Calculated properties

formula, symmetry, system, functional, remark, result
monoclinic Bi2ScS4Cl(010) surface, C2/m, 9.8 Å slab, DFT-r2SCAN, -, theoretical band gap 1.24 eV
cubic PtCs2F6(110) surface, Fm-3m, 6.3 Å slab, DFT-r2SCAN, -, surface energy 0.16 J/m²
Ti4N, Cmmm, "neutral Ti vacancy (15-fold site), 30-atom cell, Ti-rich", DFT-r2SCAN, -, defect formation energy 4.12 eV
triclinic InSe3, P1, -, optB88-vdW, doubtful: it includes the strain energy of another functional's geometry, energy of formation -0.24 eV per atom
monoclinic Rh10GeAs4, C2/m, "substitutional Ag on the Rh site (Ag_Rh) (site 4 of 5), substituted fraction x = 1/30", DFT-PBEsol, -, density of states within about 0.4 eV of the Fermi level 0.407 states/eV per atom
tetragonal Al3NiRu2, P4/mmm, -, r²SCAN+rVV10, -, density of states within about 0.2 eV of the Fermi level 0.529 states/eV per atom
PtNi2, I41/amd, "(001) surface, 16.5 Å film", DFT-r2SCAN, -, net moment 0.68 μB per atom
orthorhombic CuGeO3, Pmma, "sheet, 2 layers", HSE12, not the ground state, net moment 0.20 μB per atom
monoclinic Hg6Cd4Se4TeS5, Pm, -, DFT-r2SCAN, -, volume 28.2 Å³ per atom
monoclinic Nb8Ta3, C2/m, -, rev-vdW-DF2, -, density of states within about 0.4 eV of the Fermi level 1.406 states/eV per atom
monoclinic Al4CuCo3(110) surface, P2/m, 6.9 Å slab, DFT-PBEsol, -, density of states within about 0.2 eV of the Fermi level 0.741 states/eV per atom
orthorhombic W3TaS4Se4, Pmm2, "neutral Se antisite on the S site (Se_S) (next to 1 Ta and 2 W), 24-atom host supercell", DFT (LDA), -, density of states within about 0.4 eV of the Fermi level 0.280 states/eV per atom
triclinic CdLiCsO2(010) surface, P-1, 11.2 Å slab, SevenNet-l3i5 (machine-learned potential), -, surface energy 0.39 J/m²
tetragonal Ru2NbTi(110) surface, P4/mmm, 8.6 Å slab, DFT-HSE06, -, work function 4.57 eV
CrAu8Ag2, P-1, -, DFT-PBEsol, not the ground state, theoretical band gap 0.00 eV
tetragonal Ir5MnMg2B2, P4/mbm, "neutral Ir antisite on the Mn site (Ir_Mn), 40 atoms per supercell, pure elements as reference", PET-OMat-S (machine-learned potential), not the ground state, defect formation energy 1.19 eV
α-PbO2-type GeO2, Pbcn, "substitutional Se on the O site (Se_O), substituted fraction x = 1/16", DFT-HSE06, doubtful: it includes the strain energy of another functional's geometry, substitution energy 6.95 eV
ZrV4Ru5, P4/mmm, "(110) surface, 8.4 Å film", r²SCAN+D3(BJ), -, work function 4.56 eV
MgBe2Se3, Cc, -, DFT-HSE06, -, theoretical smallest direct gap 3.832 eV
monoclinic Ga2Ge2O7, C2/m, -, DFT-r2SCAN, -, lattice constant a 6.118 Å; lattice constant b 8.450 Å; lattice constant c 4.888 Å
Ga2Al3P5, R3m, "(11-20) surface, 5.8 Å film", DFT-r2SCAN, -, electron affinity 5.03 eV
rhombohedral NiMgO3(0001) surface, R-3, 18.0 Å slab, DFT-HSE06, doubtful: the cell may not be fully relaxed, theoretical band gap 2.71 eV
NbPtSi, Pnma, "(110) surface, 6.6 Å film", DFT-r2SCAN, -, density of states within about 0.2 eV of the Fermi level 0.521 states/eV per atom
hexagonal Cr2Mo(10-10) surface, P63/mmc, 8.2 Å slab, TM, -, density of states within about 0.2 eV of the Fermi level 1.258 states/eV per atom
cubic Sn2Rh, Fm-3m, "substitutional Al on the Sn site (Al_Sn), substituted fraction x = 1/16", SevenNet-0 (machine-learned potential), -, substitution energy -0.45 eV
trigonal SiC, P3m1, "substitutional Cl on the C site (Cl_C) (site 2 of 5), substituted fraction x = 1/20", DFT-PBEsol, doubtful, net spin moment of the cell 0.074 μB; largest spin moment on one atom 0.001 μB
monoclinic InAg4Au(100) surface, C2/m, 17.3 Å slab, DFT-HSE06, -, theoretical band gap 0.00 eV
Sc3PdO, Cmcm, "neutral Sc vacancy (14-fold site), 30-atom cell, from the pure elements", DFT-HSE06, doubtful: it includes the strain energy of another functional's geometry, defect formation energy 2.34 eV
hexagonal IrLaGe(11-20) surface, P63/mmc, 8.5 Å slab, r²SCAN+SOC, -, work function 3.77 eV
monoclinic Sn2Pb3S2Te3, Cm, "substitutional Al on the Sn site (Al_Sn) (next to 3 S and 3 Te), substituted fraction x = 1/6", DFT-HSE06, -, theoretical widest gap near the Fermi level 0.577 eV; theoretical gap between filled and empty levels 0.000 eV
GaN, -, "(110) film, about 8 Å thick, with Sc for the outermost Ga", HSEsol, -, electron affinity 1.96 eV
tetragonal Y2Mg3, P4/mmm, "neutral Mg vacancy (V_Mg) (site 3 of 4), 40-atom host supercell", r²SCAN+SOC, -, density of states within about 0.4 eV of the Fermi level 0.823 states/eV per atom